Simulation summary

compound; space group; theory; largest local spin magnetic moment μ_spin [μ_B]
orthorhombic F4 Mn3 O2; Pmn2_1; RPBE; 4.239